Co<sub>5</sub>Y<sub>3</sub>Ca<sub>2</sub>C<sub>5</sub> [No. 77] was studied in DFT (r2SCAN), where its volume equals 15.6 Å³ per atom. FeZnBi<sub>2</sub>Te<sub>5</sub> [No. 6] was studied in r²SCAN+rVV10, where its largest atomic moment equals 3.11 μB, its magnetisation equals 0.00 T and its lead of parallel spins over the best other order equals -129 meV per magnetic atom. Within r²SCAN+rVV10, Tl2MgSnTe4 [C2/c] is found to have a magnetic moment of 0.00 μB per atom. Within hybrid DFT (HSE06), Zn<sub>3</sub>P<sub>2</sub>O<sub>8</sub> [No. 41] is found to have a theoretical least direct gap of 5.51 eV. TiSrBaF<sub>6</sub> [No. 13] was studied in r²SCAN+U, where its magnetic moment equals 0.00 μB per atom. Al<sub>9</sub>Mn<sub>8</sub>Ge<sub>7</sub> [No. 99] (double counting: fixed, bands: r2scan, kelvin: 600) was studied in r²SCAN+DMFT at 600 K with a fixed double counting, where its magnetic ions' share of the states at the poorer edge of the gap by DMFT, taken as 0 if there is no gap or a wide band sets it equals 0.00 %. V5Ru2Pt3 [P4/mmm] was studied in DFT (r2SCAN), where its magnetic moment equals 0.01 μB per atom. GaFe<sub>2</sub>ThC [No. 63] (double counting: fixed, bands: r2scan, kelvin: 600) was studied in r²SCAN+DMFT at 600 K with a fixed double counting, where its magnetic ions' share of the states at the poorer edge of the gap by DMFT, taken as 0 if there is no gap or a wide band sets it equals 0.00 %. Within r²SCAN+rVV10, GeTaWS<sub>7</sub> [No. 1] is found to have a volume of 22.1 Å³ per atom. VTiLaO<sub>6</sub> [No. 2] was studied in DFT (r2SCAN), where its theoretical band gap equals 3.45 eV. ErMg2O5Sc [Pbam, orthorhombic] (non-spin-polarized) was studied in r²SCAN+U, where its formation energy equals -3.51 eV per atom. C<sub>5</sub>N [No. 167] was studied in r²SCAN+rVV10, where its shear modulus equals 79 GPa and its Young's modulus equals 193 GPa.